First-principles data

According to DFT (r2SCAN), Al2GaB2N5 [Imm2] has a formation energy per atom of -1.0 eV/atom. At the DFT (r2SCAN) level, the (11-20) surface of SrIrZnSn [R3m] (8.8 Å film) shows an E_vac − E_F of 3.8 eV. At the DFT-PBEsol level, the point defect V_Sn[0] in a sheet of SnTiZrS6 (supercell size: 36 atoms, reference: pure elements) shows an E_f of 2.6 eV. According to DFT (r2SCAN), an ultrathin sheet of FeYF6 [C2/m] (2-layer slab) has a total magnetic moment per atom of 0.6 μ_B/atom. At the r2SCAN+rVV10 level, the point defect Ni_Ir in PdIrLa2 [Fm-3m] (substitution level 1/8) shows an energy of substitution of 1.1 eV. At the PBEsol+SOC level, the point defect V_N[0] in RbC2N2I3 [Pmmn] (periodic cell with 32 atoms) shows a net spin magnetisation per cell of 0.958 Bohr magnetons and a largest orbital moment magnitude on any atom of 0.029 Bohr magnetons. At the DFT (r2SCAN) level, a film with its surfaces parallel to the (10-10) planes of RuB (ruthenium monoboride) (about 12 Å thick, with phosphorus in place of the outermost boron) shows a density of electronic states g(E) within roughly 0.2 eV on either side of the Fermi level of 0.325 states/eV per atom. At the DFT-PBEsol level, the point defect V_In[0] (site 1 of 2) in Al2In3As5 [I-4m2] (periodic cell with 30 atoms) shows a calculated widest DOS gap near the Fermi level E_F of 0.380 eV and a calculated gap between the highest occupied and lowest unoccupied levels of 0.000 eV. According to DFT (LDA), Pb3Al2La2Ge [P3m1] has a calculated band gap E_g of 0.0 eV. According to DFT-PBEsol, Co3Ti2Si [P63/mmc] has a density of electronic states g(E) within roughly 0.4 eV on either side of the Fermi level of 1.069 states/eV per atom. According to r2SCAN+SOC, the point defect Pt_Sc[0] in Pt2RhSc [P4/mmm] (periodic cell with 32 atoms) has a density of electronic states g(E) within roughly 0.4 eV on either side of the Fermi level of 0.791 states/eV per atom. According to hybrid DFT (HSE06), the (100) face of ZnAu2Ca2 [P4/mbm] (11.0 Å slab) (remark: doubtful) has a density of electronic states g(E) within roughly 0.2 eV on either side of the Fermi level of 0.315 states/eV per atom. At the rVV10 level, the point defect V_Se[0] in TeSe2 [C2] (periodic cell with 24 atoms) shows a calculated widest DOS gap near the Fermi level E_F of 0.233 eV and a calculated gap between the highest occupied and lowest unoccupied levels of 0.233 eV. At the DFT-PBEsol level, the point defect Be_Cu in Cu2La2O5 [Pbam] (substitution level 1/8) shows a density of electronic states g(E) within roughly 0.4 eV on either side of the Fermi level of 0.226 states/eV per atom. According to DFT (r2SCAN), the point defect V_O[0] (site 4 of 5) in Ti4Pb2O9F2 [C2/m] (periodic cell with 34 atoms) has a mean outward NN displacement Δr around the defect of 0.025 angstrom and a maximum host-atom displacement of 0.196 angstrom. According to r2SCAN+rVV10, Au substituting for Mg (site 5 of 7) in Mg14ZrAl [Amm2] (1 in 28) has a density of electronic states g(E) within roughly 0.4 eV on either side of the Fermi level of 0.420 states/eV per atom. According to r2SCAN+SOC, the (110) face of AuZr [P4/nmm] (12.4 Å slab) has a density of electronic states g(E) within roughly 0.2 eV on either side of the Fermi level of 0.661 states/eV per atom. At the DFT-PBEsol level, the (11-20) face of Ga2PSb [P3m1] (6.1 Å slab) shows a CBM depth below vacuum of 4.6 eV. According to hybrid DFT (HSE06), the (001) face of ZrP2O7 (zirconium pyrophosphate) [Pnnm] (10.9 Å slab) has an IP of 9.3 eV. At the r2SCAN+SOC level, SnCu2Au2 [P4/mbm] shows a density of electronic states g(E) within roughly 0.4 eV on either side of the Fermi level of 0.257 states/eV per atom. At the DFT (r2SCAN) level, the (110) surface of VMnFeAl [F-43m] (4.0 Å film) (remark: doubtful) shows an average nearest-neighbour interatomic distance of 2.442 angstrom, a film thickness (nucleus to nucleus) of 2.683 angstrom and a shortest interatomic distance d_min of 2.423 angstrom. According to WC, NiWP [P31m] has a density of electronic states g(E) within roughly 0.4 eV on either side of the Fermi level of 0.589 states/eV per atom. According to DFT (r2SCAN), Al4CoRh2Ir [R-3m] has a formation energy per atom of -1.0 eV/atom. According to r2SCAN+D3(BJ), W4VO12 [I4/mmm] has a density of electronic states g(E) within roughly 0.4 eV on either side of the Fermi level of 0.292 states/eV per atom, a near-E_F spin polarization of 27.54 % and a maximum local spin moment of 2.105 Bohr magnetons. According to mBEEF, the (10-10) face of OsLiF6 [R-3] (4.6 Å slab) has an IP of 8.3 eV. According to hybrid DFT (HSE06), In substituting for Al (site 2 of 4) in TiWPt2Al4 [Pmm2] (1 in 16) has an energy of substitution of 1.4 eV. According to DFT (r2SCAN), the (110) face of ZnPdNbTi [P4mm] (4.0 Å slab) has a calculated band gap E_g of 0.0 eV. At the DFT (r2SCAN) level, the point defect Sn_As in KAs4O6Br [P6/mmm] (substitution level 1/12) shows an energy of substitution of 0.4 eV. According to DFT (r2SCAN), a film with its surfaces parallel to the (10-10) planes of Ga3CoZr2 (film thickness ~9 Å, plane indexed on the ordered lattice, Al replacing the outermost Ga atoms) has a density of electronic states g(E) within roughly 0.2 eV on either side of the Fermi level of 0.829 states/eV per atom. According to hybrid DFT (HSE06), Cu2HfSe3 [P-1] has a calculated widest DOS gap near the Fermi level E_F of 1.279 eV and a calculated gap between the highest occupied and lowest unoccupied levels of 1.279 eV. According to MACE-MPA-0 (machine-learned potential), MgYRh4Sb2 [R-3m] has a wavenumber of the lowest-lying optical phonon at the Brillouin zone centre (negative if imaginary) of 66.17 cm^-1. At the DFT-PBEsol level, Hf5Sn3B4N4 [Cm] shows a mass per unit volume of 9.923 g/cm^3, an average nearest-neighbour interatomic distance of 2.147 angstrom, a unit cell dimension a of 6.053 angstrom, a unit cell dimension b of 6.053 angstrom, a c of 12.68 angstrom and a lattice angle β of the conventional cell of 103.7 degrees.